Computed values

crystal	system	theory	remark	transition-state energy relative to that on the clean surface, both referenced to the gas phase [eV]
reaction Rh(acac)(cod)* → Rh(cyclo[CH2CH2CHCHCH2CHCHCH])(acac)* + H* on Rh(211) precovered with 4.5 Si per nm²	1.78 nm² cell, acac: acetylacetonate, cod: 1,5-cyclooctadiene	rev-vdW-DF2	this method missed its lab check on clean surfaces' barriers; the clean surface was searched harder than the layer; it binds differently on the clean surface	0.85
H₂O* decomposition to OH* and H* on the (0001) face of ruthenium carrying 2.5 acetylacetonate groups per square nanometer	1.59 nm² cell, acac: acetylacetonate	r²SCAN+rVV10//rev-vdW-DF2	the same calculation in rev-vdW-DF2 missed its lab check on clean surfaces' barriers; the clean surface's cell may differ in width	-0.11
reaction Ir(EtCp)(CO)2* → Ir(EtCp)(CO)* + CO* on Ir(111) precovered with 5.6 NH per nm²	lateral cell area: 1.61 nm²	rev-vdW-DF2	this method missed its lab check on clean surfaces' barriers; the layer has a lower arrangement that the search missed; the barrier may be too high, as the path starts above the reactants' lowest state; the layer rearranges into a higher form than its reference, and a lower one may exist; the search may have missed a lower arrangement of the layer; it binds differently on the clean surface	1.84